Task: estimate the DFT (LDA) result for LiSe in No. 2.
Answer: V/N 20 Å³/atom